Simulation summary

r²SCAN run on RbLuO₂ [R-3m] finished: net moment = 0.00 μB/atom
HSE06 with PBE spin-orbit shift and PBE potential alignment run on Al₃InAs₄ grown anion-first on Ge₇Sn that is strained by +0.2% (remark: positive if it keeps its carrier in the second material) finished: valence band offset = 0.822 eV, conduction band offset = 1.18 eV
r2SCAN run on GaSb, doped with 10^19.38 cm⁻³ Zn, grown at 400 °C with anion share 0.6 and 10^−1 bar of hydrogen, annealed at 400 °C (remark: an upper limit) finished: log10 of the compensating charge per cm³ = 12
r2SCAN+rVV10 run on InZrTe2 [R3m], (0001) surface finished: surface energy = 0.31 J/m2